Calculated properties

[HSE] Mg5SeS4 [C2/m]: computed least direct gap = 3.50 eV
[r²SCAN] ordered Ta0.5Nb1.5Ni [#42], (101) surface, no spin: surface energy = 2.68 J/m2
[HSE] Er2O2S [#164]: energy of formation = -3.42 eV/atom
[r²SCAN] Y2MnS4 (yttrium manganese sulfide) [#36]: shear modulus = 35 GPa, Young's modulus = 92 GPa